Q: What does r2SCAN give for PdPt₂Fe₂Mn (space group P4/mmm)?
A: The density of states within about 0.2 eV of the Fermi level is 0.611 states/eV per atom, the spin polarisation near the Fermi level is -54.22 % and the largest spin moment on one atom is 4.000 μB.

Task: estimate the PBEsol+DMFT result for GaRhRuMn (space group R3m) (pressurized to 3 GPa).
Answer: largest lasting moment of a d shell in the paramagnet 3.320 μB and largest instantaneous moment of a d shell 3.544 μB

Q: What does HSE06 give for Co₂BaSi (space group P6₃/mmc) (-3.6% equibiaxial strain in (0001), other strain components zero)?
A: The magnetic moment is 0.78 μB/atom.

Q: What does rVV10 give for C₁₆H₁₂N₈O₂ (space group P1̄)?
A: The volume is 9.5 Å³/atom.

Q: What does HSE06 give for TlTaF6 (space group R-3m) (remark: doubtful: two programs disagree under PBEsol)?
A: The lattice constant c is 16.08 Å.

Q: What does GFN1-xTB (tight binding) give for Mo₃S₂Se₄ (space group Cm) (under biaxial strain of +0.75% in the (001) plane)?
A: The calculated smallest direct gap is 1.521 eV.

Task: estimate the rev-vdW-DF2 result for TcF6 (space group P-31m).
Answer: calculated band gap 0.00 eV

Q: What does HSE06+D3(BJ) give for C2H6Br5SeTa (space group Cmc21) (remark: doubtful: it includes the strain energy of another functional's geometry)?
A: The formation energy is -0.60 eV/atom.

Task: estimate the SG4 result for HfCdCu₂Se₄ (space group P1) (remark: doubtful: it includes the strain energy of another functional's geometry).
Answer: energy relative to the I-42m order 59.24 meV/atom

Task: estimate the PBEsol result for Ru2Nb2C3 (space group C2/m).
Answer: density of states within about 0.2 eV of the Fermi level 0.365 states/eV per atom

Q: What does rVV10 give for PtZrSSe₃ (space group Pm)?
A: The lowest optical phonon at the zone centre (negative if imaginary) is 75.22 cm⁻¹.

Q: What does optB86b-vdW give for W₂TiTa (space group Pm3̄m) (remark: doubtful: it includes the strain energy of another functional's geometry)?
A: The formation energy is -0.01 eV/atom.

Task: estimate the r2SCAN+rVV10+SOC result for Ga₁₀Cu₃FeBa₂ (space group Cm) (pressurized to 7.5 GPa).
Answer: density of states within about 0.4 eV of the Fermi level 0.337 states/eV per atom

Q: What does r2SCAN give for ZnAg₂Au₃ (space group Cmmm)?
A: The volume is 16.9 Å³/atom.

Task: estimate the rVV10 result for CO₂-III (space group Cmce).
Answer: energy relative to the P42/mnm structure 0.60 meV/atom

Task: estimate the rev-vdW-DF2 result for Sn₃SeTe₂ (space group P3̄m1) (remark: doubtful: differences from other cells or methods may come from unequal k-meshes, smearings or other settings).
Answer: shear modulus (Hill average) 28.34 GPa and Young's modulus (Hill average) 70.37 GPa